Simulation summary

Al3Rh2Ir (P-3m1, no. 164) by MACE-MPA-0 (machine-learned potential) => volume per atom 13.6 Å3/atom
CrAgTe2 (R3m, no. 160) by PBE => volume per atom 26.5 Å3/atom
ZrTiSi2 (Pmn21) by r2SCAN => volume per atom 16.2 Å3/atom
MgZnSc2Al2O8 (Imm2) by PBEsol => volume per atom 10.7 Å3/atom